Calculated properties

Formula	Space group	System	Theory	Remark	Result
TaN	#189	vacancy-assisted hafnium migration, occupying the Ta lattice site, associated with a missing Ta atom	DFT (r2SCAN)	not checked against measurements; activation energies built on it missed their lab check	in-plane migration barrier, (001) plane 3.59 eV; upper bound on the 3D migration barrier 4.17 eV; E_saddle,max (solute hops) − E_min (solute–vacancy pair) 3.01 eV
IrAl	Pm-3m	Re migration by the vacancy mechanism, on Ir's site, paired with a vacancy of Ir	DFT (r2SCAN)	not checked against measurements; the ideal crystal is unstable in this method; an upper bound; activation energies built on it missed their lab check	migration barrier in all three dimensions 5.78 eV; E_saddle,max (solute hops) − E_min (solute–vacancy pair) 5.61 eV
NbC	#225	vacancy-assisted bismuth migration, occupying the C lattice site, associated with a missing C atom	RPBE on r²SCAN geometries	not checked against measurements; the ideal crystal is unstable in this method; activation energies built on it missed their lab check	migration barrier in all three dimensions 3.12 eV; E_saddle,max (solute hops) − E_min (solute–vacancy pair) 2.66 eV
TaC	#225	vacancy-assisted tin migration, occupying the C lattice site, associated with a missing C atom	optB86b-vdW on r²SCAN geometries	not checked against measurements; activation energies built on it missed their lab check	migration barrier in all three dimensions 3.39 eV; E_saddle,max (solute hops) − E_min (solute–vacancy pair) 3.22 eV